r2SCAN run on monoclinic BaTh(PO₄)₂ in #15 finished: vibrational free energy at 50 K = 84 meV/atom, vibrational free energy at 100 K = 81 meV/atom, vibrational free energy at 200 K = 71 meV/atom, vibrational free energy at 298 K = 53 meV/atom, vibrational free energy at 600 K = -33 meV/atom, vibrational free energy at 1000 K = -199 meV/atom
r2SCAN run on rhombohedral Mg₂MnCr₃S₈ in #166 finished: vibrational free energy at 50 K = 45 meV/atom, vibrational free energy at 100 K = 43 meV/atom, vibrational free energy at 200 K = 32 meV/atom, vibrational free energy at 298 K = 10 meV/atom, vibrational free energy at 600 K = -95 meV/atom, vibrational free energy at 1000 K = -293 meV/atom
r2SCAN run on apatite-type Ba₅(PO₄)₃Br finished: vibrational free energy at 50 K = 71 meV/atom, vibrational free energy at 100 K = 68 meV/atom, vibrational free energy at 200 K = 53 meV/atom, vibrational free energy at 298 K = 31 meV/atom, vibrational free energy at 600 K = -71 meV/atom, vibrational free energy at 1000 K = -260 meV/atom
r2SCAN+rVV10 run on monoclinic UO₂(H₂PO₂)₂·H₂O in #14 finished: vibrational free energy at 50 K = 152 meV/atom, vibrational free energy at 100 K = 150 meV/atom, vibrational free energy at 200 K = 141 meV/atom, vibrational free energy at 298 K = 126 meV/atom, vibrational free energy at 600 K = 56 meV/atom, vibrational free energy at 1000 K = -82 meV/atom
r2SCAN+rVV10 run on tetragonal Ag₂BeSnSe₄ in #82 finished: vibrational free energy at 50 K = 29 meV/atom, vibrational free energy at 100 K = 23 meV/atom, vibrational free energy at 200 K = -2 meV/atom, vibrational free energy at 298 K = -37 meV/atom, vibrational free energy at 600 K = -189 meV/atom, vibrational free energy at 1000 K = -448 meV/atom
r2SCAN run on trigonal ThAg₂P₂ in #164 finished: vibrational free energy at 50 K = 28 meV/atom, vibrational free energy at 100 K = 22 meV/atom, vibrational free energy at 200 K = -1 meV/atom, vibrational free energy at 298 K = -35 meV/atom, vibrational free energy at 600 K = -182 meV/atom, vibrational free energy at 1000 K = -437 meV/atom
r2SCAN run on orthorhombic Ba₃AlHO₄ in #62 finished: vibrational free energy at 50 K = 60 meV/atom, vibrational free energy at 100 K = 57 meV/atom, vibrational free energy at 200 K = 43 meV/atom, vibrational free energy at 298 K = 20 meV/atom, vibrational free energy at 600 K = -85 meV/atom, vibrational free energy at 1000 K = -281 meV/atom
r2SCAN run on HoN in Fm-3m finished: vibrational free energy at 50 K = 51 meV/atom, vibrational free energy at 100 K = 49 meV/atom, vibrational free energy at 200 K = 37 meV/atom, vibrational free energy at 298 K = 16 meV/atom, vibrational free energy at 600 K = -88 meV/atom, vibrational free energy at 1000 K = -283 meV/atom
r2SCAN run on MgBeO2 in Pna21 finished: vibrational free energy at 50 K = 93 meV/atom, vibrational free energy at 100 K = 93 meV/atom, vibrational free energy at 200 K = 89 meV/atom, vibrational free energy at 298 K = 80 meV/atom, vibrational free energy at 600 K = 23 meV/atom, vibrational free energy at 1000 K = -106 meV/atom
r2SCAN run on monoclinic Ag₂Cr₂GeS₆ in #12 finished: vibrational free energy at 50 K = 41 meV/atom, vibrational free energy at 100 K = 37 meV/atom, vibrational free energy at 200 K = 20 meV/atom, vibrational free energy at 298 K = -6 meV/atom, vibrational free energy at 600 K = -128 meV/atom, vibrational free energy at 1000 K = -347 meV/atom
r2SCAN+rVV10 run on rhombohedral Y₃BiS₆ in #148 finished: vibrational free energy at 50 K = 34 meV/atom, vibrational free energy at 100 K = 30 meV/atom, vibrational free energy at 200 K = 12 meV/atom, vibrational free energy at 298 K = -17 meV/atom, vibrational free energy at 600 K = -147 meV/atom, vibrational free energy at 1000 K = -379 meV/atom
r2SCAN+rVV10 run on hexagonal LiTcO₄·3H₂O in #186 finished: vibrational free energy at 50 K = 169 meV/atom, vibrational free energy at 100 K = 167 meV/atom, vibrational free energy at 200 K = 159 meV/atom, vibrational free energy at 298 K = 146 meV/atom, vibrational free energy at 600 K = 77 meV/atom, vibrational free energy at 1000 K = -59 meV/atom
r2SCAN run on PdSi4P4 in P1 finished: vibrational free energy at 50 K = 55 meV/atom, vibrational free energy at 100 K = 54 meV/atom, vibrational free energy at 200 K = 44 meV/atom, vibrational free energy at 298 K = 26 meV/atom, vibrational free energy at 600 K = -69 meV/atom, vibrational free energy at 1000 K = -251 meV/atom
r2SCAN+rVV10 run on monoclinic ZnSnSbP in #9 finished: vibrational free energy at 50 K = 31 meV/atom, vibrational free energy at 100 K = 26 meV/atom, vibrational free energy at 200 K = 5 meV/atom, vibrational free energy at 298 K = -26 meV/atom, vibrational free energy at 600 K = -166 meV/atom, vibrational free energy at 1000 K = -410 meV/atom
r2SCAN+U run on rhombohedral BiMg₂MnO₆ in #146 finished: vibrational free energy at 50 K = 66 meV/atom, vibrational free energy at 100 K = 65 meV/atom, vibrational free energy at 200 K = 58 meV/atom, vibrational free energy at 298 K = 44 meV/atom, vibrational free energy at 600 K = -37 meV/atom, vibrational free energy at 1000 K = -199 meV/atom
r2SCAN+rVV10 run on tetragonal RbGdTe₄ in #125 finished: vibrational free energy at 50 K = 15 meV/atom, vibrational free energy at 100 K = 7 meV/atom, vibrational free energy at 200 K = -25 meV/atom, vibrational free energy at 298 K = -69 meV/atom, vibrational free energy at 600 K = -249 meV/atom, vibrational free energy at 1000 K = -548 meV/atom
r2SCAN+rVV10 run on tetragonal ordered Mg₀.₅Cd₀.₂₅Zn₀.₂₅Se in #121 finished: vibrational free energy at 50 K = 30 meV/atom, vibrational free energy at 100 K = 25 meV/atom, vibrational free energy at 200 K = 4 meV/atom, vibrational free energy at 298 K = -28 meV/atom, vibrational free energy at 600 K = -170 meV/atom, vibrational free energy at 1000 K = -416 meV/atom
r2SCAN run on cubic Li₃GaN₂ in #206 finished: vibrational free energy at 50 K = 79 meV/atom, vibrational free energy at 100 K = 78 meV/atom, vibrational free energy at 200 K = 74 meV/atom, vibrational free energy at 298 K = 63 meV/atom, vibrational free energy at 600 K = -4 meV/atom, vibrational free energy at 1000 K = -147 meV/atom
r2SCAN run on γ-BiB3O6 in P21/c finished: vibrational free energy at 50 K = 113 meV/atom, vibrational free energy at 100 K = 112 meV/atom, vibrational free energy at 200 K = 106 meV/atom, vibrational free energy at 298 K = 96 meV/atom, vibrational free energy at 600 K = 38 meV/atom, vibrational free energy at 1000 K = -87 meV/atom
r2SCAN+rVV10 run on tetragonal SrMgBiF in #129 finished: vibrational free energy at 50 K = 28 meV/atom, vibrational free energy at 100 K = 23 meV/atom, vibrational free energy at 200 K = 1 meV/atom, vibrational free energy at 298 K = -31 meV/atom, vibrational free energy at 600 K = -175 meV/atom, vibrational free energy at 1000 K = -425 meV/atom
r2SCAN run on CaMg2As2 in P-3m1 finished: vibrational free energy at 50 K = 35 meV/atom, vibrational free energy at 100 K = 32 meV/atom, vibrational free energy at 200 K = 16 meV/atom, vibrational free energy at 298 K = -11 meV/atom, vibrational free energy at 600 K = -134 meV/atom, vibrational free energy at 1000 K = -358 meV/atom
r2SCAN+rVV10 run on tetragonal Ba₄SnP₄ in #137 finished: vibrational free energy at 50 K = 24 meV/atom, vibrational free energy at 100 K = 18 meV/atom, vibrational free energy at 200 K = -7 meV/atom, vibrational free energy at 298 K = -43 meV/atom, vibrational free energy at 600 K = -199 meV/atom, vibrational free energy at 1000 K = -464 meV/atom
r2SCAN+U run on monoclinic Ca₃MnO₄ in #12 finished: vibrational free energy at 50 K = 53 meV/atom, vibrational free energy at 100 K = 52 meV/atom, vibrational free energy at 200 K = 43 meV/atom, vibrational free energy at 298 K = 26 meV/atom, vibrational free energy at 600 K = -68 meV/atom, vibrational free energy at 1000 K = -248 meV/atom
r2SCAN+rVV10 run on MgZnTe2 in P-4m2 finished: vibrational free energy at 50 K = 26 meV/atom, vibrational free energy at 100 K = 20 meV/atom, vibrational free energy at 200 K = -5 meV/atom, vibrational free energy at 298 K = -41 meV/atom, vibrational free energy at 600 K = -194 meV/atom, vibrational free energy at 1000 K = -456 meV/atom